crystal	symmetry	system	functional	remark	result
rhombohedral Ga2TeSe	R3m	sheet, 2L	PBEsol+D3(BJ)	doubtful	CBM depth below vacuum 4.0 eV
orthorhombic MoGeSi	Cmmm	-	MACE-MPA-0 (machine-learned potential)	-	lowest Γ-point phonon frequency excluding acoustic modes (imaginary reported as negative) 157.4 cm^-1
HfZrTiN3	Imm2	neutral Hf vacancy, 30-atom cell	rev-vdW-DF2	-	near-Fermi-level density of states (DOS, window half-width ≈ 0.4 eV) 0.277 states/eV per atom
hexagonal Fe3Sn	P63/mmc	Sn-site Ge, 1 out of 6	GGA-PBEsol	-	lattice constant a 5.294 angstrom; c 4.247 angstrom; average distance from the dopant site to its 12 nearest neighbors 2.612 angstrom; volume change per atom -2.244 %